- Mg8Zn in I4/mmm: r2SCAN meta-GGA average net Bader charge per Mg atom 0.39 e, average net Bader charge per Zn atom -3.08 e